DFT results

Within PBEsol on HSE06 geometries, Ru replacing Al in sapphire (Al$_2$O$_3$) (charge +2, spin 3/2, about C3 symmetry, nucleus: O with 4 Al at 1.85 to 2.00 Å, 3.48 Å from the atom with the most spin, mean of 3 alike) is found to have a ¹⁷O hyperfine coupling (A$_{xx}$ + A$_{yy}$ + A$_{zz}$)/3 of -0.87 MHz, an electron–nuclear dipolar coupling constant T for ¹⁷O (A∥ = A$_{iso}$ + 2T) of -0.79 MHz, an oxygen-17 quadrupole coupling constant (QCC) of 2.07 MHz and an atomic spin population (Voronoi partitioning) of 0.011 electrons.
Within hybrid DFT (HSE06), a Mg–Mg defect pair (Mg$_{Hf}$–Mg$_{Hf}$) in polar orthorhombic HfO$_2$ (Pca2$_1$) (charge -1, spin 1/2, about C1 symmetry, nucleus: O with 1 O at 1.33 Å, 1 Mg at 2.06 Å and 1 Hf at 2.30 Å, with the most spin) (remark: this charge is never the stable one; the electron may be partly the host's own) is found to have a ¹⁷O hyperfine coupling (A$_{xx}$ + A$_{yy}$ + A$_{zz}$)/3 of -44.5 MHz, an electron–nuclear dipolar coupling constant T for ¹⁷O (A∥ = A$_{iso}$ + 2T) of -87.6 MHz, an atomic spin population (Voronoi partitioning) of 0.499 electrons, a site-projected net spin of s character (PAW sphere) of 0.009 electrons and a p contribution to the site's PAW-sphere spin magnetisation of 0.416 electrons.
In replacing Zr in m-ZrO$_2$ (charge 0, spin 1/2, about C1 symmetry, nucleus: O with 3 Zr at 2.18 to 2.30 Å and 1 In at 2.20 Å, 2.63 Å from the atom with the most spin) was studied in r2SCAN on HSE06 geometries (remark: a lower, rearranged state exists; in a test radical the isotropic part was over 25% off the all-electron value), where its ¹⁷O hyperfine coupling (A$_{xx}$ + A$_{yy}$ + A$_{zz}$)/3 equals -1.95 MHz and its electron–nuclear dipolar coupling constant T for ¹⁷O (A∥ = A$_{iso}$ + 2T) equals -4.44 MHz.